The etch reaction CuCl2(s) + N2H4(g) → CuCl2(N2H4)(g) of bulk CuCl2 (C2/m) was studied in RPBE//r2SCAN+rVV10 (remark: only r2SCAN+rVV10 has a lab check's verdict), where its energy of the overall reaction per atom removed equals -0.45 eV.

The reaction O-H* + WCl5 → O-WCl4* + HCl at a full inhibitor layer of aniline (bound by aniline + OH* → C6H6N* + H2O; 4.5 per nm²) on non-crystalline Al₂O₃ with 7.2 surface OH groups per square nanometer (1.11 nm² surface unit cell) was studied in HSE06-D3(BJ)//r2SCAN+rVV10 (remark: not checked against measurements; from a constrained structure, not a true saddle; one patch of a glass that a learned potential made; the slab has a lower form), where its TS energy relative to separated reactants equals 2.56 eV and its transition-state energy difference between the inhibited and uninhibited surfaces (inhibited − uninhibited, each at its best site) equals 4.10 eV.

Within HSE06 on r2SCAN geometries, an O atom (bonded to 2 In, 1 Ga and 1 Zn; 2.75 Å from the defect) at interstitial H (charge +1; as a hydroxyl; nearest metals Ga at 2.7 Å, In at 2.8 Å, In at 2.8 Å, In at 2.8 Å and Zn at 2.9 Å) in In-Ga-Zn oxide (amorphous, 3:1:2 metal atomic ratio) (remark: such values missed their lab check; a learned potential made the glass; includes a lasting rearrangement of the glass) is found to have a ¹⁷O QCC (C_Q) of 3.30 MHz.

the gas-phase dissociative ionization e⁻ + SiMe3I → SiMe2I + CH3⁺ + 2 e⁻ was studied in ωB97M-V//ωB97X-D3(BJ) (remark: not checked against measurements), where its 0 K thermochemical threshold energy equals 13.69 eV.

nitrogen substituting for oxygen in amorphous InGaZnO₄ generated with a cooling rate of 270 K/ps (site average) was studied in HSE06 (relaxed in HSE06) (remark: a learned potential made the glass; not checked against measurements, and a related check on crystals missed), where its E_CBM - E(+/0) equals 0.81 eV, its E_CBM - E(0/-) equals 0.96 eV, its E(+/-) - E_VBM equals 1.62 eV, its E(+/0) - E_VBM equals 1.70 eV and its E(0/-) - E_VBM equals 1.54 eV.

Within ωB97M-V//ωB97X-D3(BJ), an intermediate of the gas-phase ligand exchange Ti(N(CH3)2)2Cl2 + AlH3 → TiH(N(CH3)2)Cl2 + AlH2(N(CH3)2) (singlet state, old and new bonds both present) (remark: not checked against measurements) is found to have an enthalpy at 298 K with respect to the infinitely separated reactants of -129.4 kJ/mol.

Within PBEsol + Landauer transport, the L1_2-Al₃Sc Σ5(310)[001] STGB with interstitial B (areal solute density 1.89 atoms/nm²) (remark: the same calculation in r2SCAN missed its lab check on pure metals' clean boundaries; may not be converged) is found to have a solute-induced increase in specific grain boundary resistance of 0.22 fΩ m², a specific resistance (resistance × area) of 1.98 fΩ m², a ⟨R⟩, average electron reflection probability of 53.5 % and an areal Landauer conductance of 0.2701 ×10¹⁵ S/m².

Fe substituting for Co at the basal ⟨a⟩ edge dislocation in Co (P6₃/mmc, No. 194) (b = 1/3⟨11-20⟩, ξ ∥ ⟨1-100⟩, gliding on (0001), periodic images of the defect 8.7 Å apart along the line) was studied in RPBE, where its shortest interatomic distance to Fe at the core equals 2.44 Å, its q_Löwdin(Fe) at the dislocation core equals 0.30 e, its Hirshfeld μ(Fe), core site equals 2.70 μB, its separation between the most favourable binding site and the centre of the dislocation core equals 3.1 Å and its excess Voronoi volume of the lowest-energy site, evaluated in the undecorated dislocation core equals 6.3 %.

the gas-phase silylation Ni(acac)2 + SiH4 → Ni(SiH3)(acac) + Hacac (Hacac: acetylacetone (enol), acac: acetylacetonate) was studied in ωB97X-D3(BJ) (remark: a ground state's spin is unsure), where its Ni–O bond distance (reacting bond, first reactant) equals 1.93 Å, its Ni–O Mayer bond order in the first reactant (reacting bond) equals 1.03 and its Hirshfeld atomic charge on nickel in reactant 1 equals 0.42 e.

the transition state for C diffusion into Si-terminated NiSi₂(111) (C coverage 2.0 atoms/nm², between the most stable subsurface sites at depths of up to 2.58 Å and 2.58–5.16 Å) was studied in rev-vdW-DF2, where its ν⊥(C) (lower of two modes perpendicular to the path, fixed host) equals 388 cm⁻¹ and its frozen-host vibration frequency of the carbon atom for the harder of its two modes transverse to the path equals 678 cm⁻¹.

N(CH₃)₂* + SiBr* formation from SiBrN(CH₃)₂* on the (210) plane of TiSi with a terminating Si layer (unit cell edges b < c < a) was studied in RPBE//rev-vdW-DF2, where its energy barrier for the surface reaction from the adsorbed initial state equals 0.85 eV.

The reaction Hf(NMe2)4 → C8H23HfN4* + H* (by C-H scission; Hf(NMe2)4 = tetrakis(dimethylamido)hafnium) at a full inhibitor layer of ethanol (bound by EtOH → C2H5O* + ½ H2; 5.9 per nm²), less one molecule per cell, on clean Mo(110) surface (surface cell area 1.54 nm², p = 10 Pa) was studied in transition-state theory on optB88-vdW//r2SCAN+rVV10 (remark: not checked against measurements; the reference layer relaxed to a lower form; with estimated vibrations), where its Arrhenius activation energy of the reaction from the adsorbed state at 250 °C equals 1.19 eV, its log10 of the first-order rate constant for reaction of the adsorbed species, in s⁻¹, at 250 °C equals -2.4, its log10 of the backward rate constant (s⁻¹) at 250 °C equals 3.2 and its log10 of the reaction probability per impingement at T = 250 °C equals -14.4.

Within r2SCAN+rVV10, the reaction O-H* + Ru(EtCp)2 → O-Ru(EtCp)* + EtCpH (Ru(EtCp)2 = bis(ethylcyclopentadienyl)ruthenium) at a full inhibitor layer of benzotriazole (bound by benzotriazole + OH* → C6H4N3* + H2O; 2.1 per nm²) on amorphous SiO2 with 4.1 OH per nm² (1.45 nm² cell) (remark: not checked against measurements; one patch of a glass that a learned potential made; the separated products may be too high; the slab has a lower form) is found to have a reaction energy including product desorption, relative to the separated reactants of 1.75 eV.

interstitial H in amorphous In-Ga oxide (In:Ga = 1:5) (180-atom sample no. 6) was studied in HSE06 (relaxed in HSE06) + transition-state theory with r2SCAN prefactors (remark: a learned potential made the glass; the activation energy is too high, to judge by measurements), where its activation energy of the defect's diffusivity at charge +1, 100 to 400 °C equals 1.54 eV and its log₁₀(D₀ / cm² s⁻¹) for charge state +1, 100–400 °C equals -1.2.

Within scalar-relativistic LDA, the C + S system (two neutral atoms in free space) (head-on approach along the lowest potential curve found, at the stated c.m. energy) (remark: not checked against measurements; the basis may hold a barely bound electron too tightly) is found to have a r_min(E = 3000 eV) of 0.1726 Å.

HfO₂ (polar orthorhombic Pca2₁) doped with Ca on 6.25% of the cation sublattice and charge-balanced by vacancies on 3.12% of O sites ((111) film, 0% biaxial strain, one Hf₃₀Ca₂O₆₂ SQS) was studied in r2SCAN+rVV10 (remark: not checked against measurements), where its unit-cell dimension a equals 5.238 Å, its b-axis lattice parameter equals 5.023 Å and its c-axis lattice constant equals 5.088 Å.

Within PBEsol on HSE06 geometries, a Si dangling bond (backed by three N) (charge -1; 1.0 Å into the amorphous Si3N4 from the interface at the N face (000-1) of Al0.25Ga0.75N; nearest its centre are Si at 0.0 Å, N at 1.9 Å and N at 1.9 Å) in a stack of Si₃N₄/Al₀.₂₅Ga₀.₇₅N structure with polar interfaces (remark: atoms' shifts narrowly missed their lab check; one small model of the interface) is found to have a defect-induced Al 2p core-level binding-energy shift without final-state effects, for an individual atom 2.9 Å from the defect centre of -0.48 eV, a defect-induced Si 2p core-level binding-energy shift without final-state effects, for an individual atom 3.0 Å from the defect centre of -0.64 eV, a defect-induced Ga 2p core-level binding-energy shift without final-state effects, for an individual atom 3.1 Å from the defect centre of -0.43 eV, a defect-induced Ga 2p core-level binding-energy shift without final-state effects, for an individual atom 3.2 Å from the defect centre of -0.49 eV, an initial-state Si 2p core-level shift (CLS) in binding energy due to the defect for a single atom at 3.4 Å from its centre (lower in value of 2 inequivalent sites there) of -0.57 eV and a defect-induced Si 2p core-level binding energy shift (initial-state approximation, single atom at 3.4 Å from the defect centre, higher-valued of 2 groups there) of -0.49 eV.

The Al-H pair (Al_Ga–Hᵢ) in GaN (charge +1, Cs symmetry, local vibrational mode: the 4th highest of 6, mostly of atoms other than the defect's H and Al, in a phonon gap) was studied in r²SCAN, where its fractional contribution to the kinetic energy of the mode from one nitrogen atom located 1.01 Å from the defect hydrogen equals 0.38, its mode KE fraction on one nearby N equals 0.29 and its proportion of the vibrational mode's kinetic energy localised on the hydrogen of the defect equals 0.07.

The reaction N-H* + Hf(NMe2)4 → N-Hf(NMe2)3* + HNMe2 (Hf(NMe2)4 = tetrakis(dimethylamido)hafnium) at a full inhibitor layer of 2,2,6,6-tetramethyl-3,5-heptanedione (enol) (bound by Hthd + NH2* → C11H19O2* + NH3; 1.7 per nm²), less one molecule per cell, on amorphous Si₃N₄ with 4.3 NH₂ and 4.3 NH per 100 Å² of surface (surface cell area 1.16 nm², p = 10 Pa) was studied in transition-state theory on rev-vdW-DF2//r2SCAN+rVV10 (remark: not checked against measurements; its edge-sharing tetrahedra may be unusually reactive; one patch of a glass that a learned potential made; the reference layer relaxed to a lower form; the slab has a lower form; with estimated vibrations), where its log10 of the net rate per site in s⁻¹ at 150 °C, ignoring competing reactions equals -11.6, its log10 of the net rate per site in s⁻¹ at 250 °C, ignoring competing reactions equals -10.9 and its log10 of the net rate per site in s⁻¹ at 350 °C, ignoring competing reactions equals -10.4.

Within PBE0-D3(BJ)//ωB97X-D3(BJ), the gas-phase dissociative electron attachment e⁻ + SnH3(vinyl) → SnH2(vinyl) + H⁻ (remark: not checked against measurements) is found to have a 0 K thermochemical threshold energy of 2.48 eV.

Within ωB97M-V//r2SCAN+rVV10, a full inhibitor layer of trimethoxy(propyl)silane (bound by Si(nPr)(OMe)3 + H* → SiC5H13O2* + CH4O) on amorphous WO3 with 4.1 OH per nm² (a model of tungsten's native oxide) (1.46 nm² cell, 2.0 molecules per nm²) (remark: r2SCAN+rVV10 missed its lab check on layers' densities and losses; one patch of a glass that a learned potential made) is found to have a layer-averaged reaction energy per molecule of -0.84 eV and a reaction energy for refilling the vacancy left by the most weakly bound molecule of -0.82 eV.

polar orthorhombic (Pca21) HfO2 with La on 12.5% of the cation sites and compensating vacancies on 3.12% of the O sites (stress-free, one quasi-random Hf28La4O62 cell, single domain, axis 1 the long one and 3 along the polarization as counted from fluorite) was studied in r2SCAN+rVV10 (remark: not checked against measurements), where its piezoelectric coefficient d33 equals 0.8 pm/V, its piezoelectric coefficient d31 equals -2.1 pm/V, its piezoelectric coefficient d32 equals -2.5 pm/V, its piezoelectric coefficient d15 equals -0.5 pm/V, its piezoelectric coefficient d24 equals 8.4 pm/V and its effective d33,f of a film clamped by its substrate, along c equals -0.82 pm/V.

gaseous SrMe (name: methylstrontium) was studied in ωB97M-V without VV10//ωB97X-D3(BJ) (remark: not checked against measurements), where its orientationally averaged static electronic polarizability equals 27.4 Å^3.

the gas-phase reaction Cu(iPrCp) → Cu + iPrCp was studied in r2SCAN-D4//PBE0-D3(BJ) (remark: not checked against measurements), where its reaction enthalpy for bond cleavage at 298 K equals 207.1 kJ/mol.